DFT results

Compound	Symmetry	System	Theory	Result
CoNiSi2	P21	-1.2% uniaxial strain along [100]	PET-OMAD-S (machine-learned potential)	E<sub>strain</sub> 1.153 meV/atom; uniaxial stress σ (positive in tension) -2.901 GPa
SnSi<sub>7</sub>	#215	(001)-plane biaxial strain: -1%	AM05	E<sub>strain</sub> 2.081 meV/atom; avg. in-plane stress (+ = tension) -1.503 GPa
ZrTiSe<sub>4</sub>	#10	(100)-plane biaxial strain: -1.2%	PBE+D3(BJ)	E<sub>strain</sub> 2.809 meV/atom; avg. in-plane stress (+ = tension) -1.594 GPa
LaRu<sub>2</sub>P<sub>2</sub>	#139	(110)-plane biaxial strain: +1.2%	CHGNet 0.3.0 (machine-learned potential)	E<sub>strain</sub> 1.806 meV/atom; avg. in-plane stress (+ = tension) 1.089 GPa
2H-SiC	P63mc	+1.2% uniaxial strain along [1-100]	PBEsol+D3	E<sub>strain</sub> 2.225 meV/atom; uniaxial stress σ (positive in tension) 5.703 GPa
CdHgZn<sub>2</sub>S<sub>4</sub>	#156	(0001)-plane biaxial strain: +1%	Stillinger-Weber (force field)	E<sub>strain</sub> 2.006 meV/atom; avg. in-plane stress (+ = tension) 1.453 GPa
In<sub>2</sub>SSe<sub>2</sub>	#164	(0001)-plane biaxial strain: -2%	PET-OMat-S+D3(BJ) (machine-learned potential)	E<sub>strain</sub> 7.540 meV/atom; avg. in-plane stress (+ = tension) -2.672 GPa
HfTi<sub>3</sub>O<sub>8</sub>	#12	(100)-plane biaxial strain: +4.5%	MACE-MPA-0+D3(BJ) (machine-learned potential)	E<sub>strain</sub> 41.35 meV/atom; avg. in-plane stress (+ = tension) 13.41 GPa
GaSbSe<sub>3</sub>	-	two-dimensional (2D) nanosheet, strained +3% along both in-plane axes	PET-OMAD-S (machine-learned potential)	E<sub>strain</sub> 14.27 meV/atom; average in-plane stress σ<sub>2D</sub> (+ tensile, − compressive) 3.468 N/m
HfZrSi<sub>2</sub>O<sub>8</sub>	#119	[110]–[001] shear strain: +6.75%	PBE	E<sub>strain</sub> 16.31 meV/atom; stress in shear 6.899 GPa
TiTa	#65	(010)-plane biaxial strain: -1%	EAM (force field)	E<sub>strain</sub> 2.799 meV/atom; avg. in-plane stress (+ = tension) -2.562 GPa
Al<sub>2</sub>PSb	#160	(10-10)-plane biaxial strain: -1.5%	LDA	E<sub>strain</sub> 4.717 meV/atom; avg. in-plane stress (+ = tension) -2.112 GPa